Calculations on CsNaPdI2Br4 (I-4m2, No. 119) with LDA (remark: doubtful: the cell and its end members may not have kept one structure) yield a ΔH_mix relative to Cs2PdI2Br4 (I4/mmm) and Na2PdI2Br4 (I4/mmm) of 5.980 meV atom⁻¹.